Simulation summary

Compound	Space group	Method	E_form [eV atom⁻¹]
Al₅P₂AsSb₂	R3m	r2SCAN+SOC	-0.46